OsPS (P21/c): theory against experiment

Density: experiment: 9.24 g/cm³ (arsenopyrite type, 298 K, X-ray density) | calculated: PBE 9.01 g/cm³; r²SCAN+rVV10 9.29 g/cm³; r²SCAN 9.23 g/cm³